DFT results

1. hexagonal Ga₂S₃, ε_biax = +1% in the (11-20) plane: HSE theoretical VBM–CBM gap 2.91 eV; vs measured: unstrained Ga2S3 (Cc): band gap 3.2 eV
2. HfZr₂ in P6/mmm, #191: DFT-LDA theoretical VBM–CBM gap 0.00 eV; vs measured: HfZr2 (phase not stated): band gap 0 eV (a metal, no gap)
3. Ga₃AlN₃As in Pm, #6, ε_biax = +2.4% in the (001) plane, all other strains zero: LAK theoretical VBM–CBM gap 0.00 eV
4. NaLaAuSb in F-43m, #216: HSE theoretical VBM–CBM gap 0.41 eV
5. double perovskite Ba₂ScNbO₆ in Fm-3m, #225: TASK theoretical VBM–CBM gap 3.72 eV
6. two-layer pseudowollastonite (CaSiO₃) in C2/c, #15, +2.4% [001] uniaxial strain, lateral dimensions fixed: M06-SX theoretical VBM–CBM gap 6.69 eV
7. Cd₄Zn₃S₅Te₂ in R3m, #160, ε_biax = -1% in the (0001) plane: HSE theoretical VBM–CBM gap 0.42 eV
8. Ga₃AlAsSb₂P in Pm, #6: HSEsol theoretical VBM–CBM gap 0.94 eV
9. BaPt₄Cd in F-43m, #216, ε_biax = -1% in the (001) plane: HSE theoretical VBM–CBM gap 0.00 eV
10. Se in P3₁21, #152: HSE06+D3(BJ) theoretical VBM–CBM gap 1.33 eV; vs measured: band gap 1.8 eV (0 K)
11. SnHg₂Se₂Te in Imm2, #44: DFT-LDA theoretical VBM–CBM gap 0.00 eV
12. Sr₃BAsO₃ in P6₃/mmc, #194: HSE theoretical VBM–CBM gap 2.79 eV
13. Ti₃Ir₂NiInAl₂ in Amm2, #38: HSE theoretical VBM–CBM gap 0.00 eV
14. TiWV₂Ge₂ in P4mm, #99: GGA-PBEsol theoretical VBM–CBM gap 0.00 eV
15. PtPd₃Ge₂Si₂ in Amm2, #38, with the lattice vectors of PtNi₃Ge₂Si₂: HISS+SOC theoretical VBM–CBM gap 0.00 eV
16. BaRhCoAs₂ in F222, #22: AM05 theoretical VBM–CBM gap 0.00 eV